Computed values

compound & case & theory & remark & minimum Cl-W distance between adsorbate Cl and surface W [Å] & minimum B-W distance between adsorbate B and surface W [Å] & largest change in B–Cl bond distance upon adsorption [Å] \\
\hline
BCl3 adsorbed on bare WC(0001), ending in W & coverage 1.14 per nm², intact & r2SCAN+rVV10 & at best metastable, as a reacted form is lower in r2SCAN+rVV10 & 2.56 & 2.53 & 0.139 \\